Calculated properties

Crystal & Symmetry & Method & Remark & Result \\
\hline
YZn$_{2}$ & No. 74 & r2SCAN & - & bulk modulus 72 GPa \\
CuSc$_{6}$S$_{4}$ & No. 63 & r2SCAN & - & permittivity at 633 nm (ε1) -5.4; permittivity at 633 nm (ε2) 10 \\
Sc$_{2}$Mg$_{3}$Ag$_{3}$ & No. 160 & r2SCAN & - & elastic constant (C11) 119 GPa; elastic constant (C12) 51.9 GPa; elastic constant (C13) 35.6 GPa; elastic constant (C33) 136 GPa; elastic constant (C44) 22.8 GPa; elastic constant (C14) -14.4 GPa \\
Nb2CuGa3 & P63/mmc & r2SCAN & metallic, and in good metals electrons carry most of the heat & bulk over shear modulus 1.59; longitudinal sound speed 6.03 km/s; transverse sound speed 3.52 km/s; mean sound speed 3.91 km/s; Debye temperature 474 K; minimum lattice thermal conductivity 1.2 W/(m K) \\
KRe4O8F13 & C2 & r²SCAN+rVV10 & - & field gradient Vzz (K) -0.48 ×10²¹ V/m²; field gradient's asymmetry (K) 0.76; quadrupole coupling size (K) 0.694 MHz; highest NQR line (K) 0.379 MHz \\
Ca$_{3}$LaMn$_{4}$O$_{12}$ & No. 6 & r²SCAN+U & - & states at the Fermi level 0.11 per eV per atom \\
MgPtZn$_{11}$ & No. 12 & r2SCAN & - & interband ε2 (0.5 eV) 105; interband ε2 (0.75 eV) 86; interband ε2 (1 eV) 68; interband ε2 (1.25 eV) 49; interband ε2 (1.5 eV) 37; interband ε2 (2 eV) 26 \\
C$_{18}$H$_{26}$N$_{2}$O$_{20}$Yb$_{2}$ & No. 2 & r²SCAN+rVV10 & - & site moments (Yb) 0.95 μB \\